Q: What does DFT (PBEsol) give for Ca2RuRhO6 (space group C2/m)?
A: The formation energy from the elements is -1.86 eV/atom.

Q: What does r2SCAN meta-GGA give for HfFePd₆ (space group #123) (cell parameters taken from HfTiPd₆)?
A: The total magnetic moment per atom is 0.55 μB/atom.

Q: What does PET-OMat-S (machine-learned potential) give for La2Ir3RhGe4 (space group P-4m2)?
A: The bulk elastic modulus is 140 GPa.

Task: estimate the DFT-LDA result for Zn₃Sb₂ (space group #164).
Answer: atomic volume 20.6 Å3/atom

Q: What does r2SCAN meta-GGA give for Ti₄Mn₃Fe (space group #139) (+1.6% axial strain along [001] at fixed cross-section)?
A: The mean NN distance is 2.570 Å, the shortest bond length from Ti to its first coordination sphere is 2.568 Å and the longest Ti bond length in the first coordination shell is 2.587 Å.

Experimentally, unstrained SiC (alpha, wurtzite, P63mc) has an electron mass of 0.6 m_e (300 K).
Task: estimate the HSE06 hybrid DFT result for 36H-SiC (space group P3m1) (+4.5% uniaxial strain along [0001]).
Answer: CBM effective mass 0.56 mₑ

Task: estimate the HSE12s result for MnNiSe2O8 (space group P-3m1) (remark: not the ground state).
Answer: c33 111.7 GPa, c44 23.64 GPa, maximum site-projected spin moment 4.624 Bohr magnetons, Poisson's ratio (Voigt–Reuss–Hill average) 0.334, vL (polycrystal) 5.723 km s⁻¹ and speed of sound (shear waves, polycrystal) 2.860 km s⁻¹

Task: estimate the MACE-MPA-0 (machine-learned potential) result for Ni7Zn (space group Fm-3m).
Answer: vL (polycrystal) 5.795 km s⁻¹, speed of sound (shear waves, polycrystal) 3.037 km s⁻¹ and Debye characteristic temperature from elastic data 452.7 K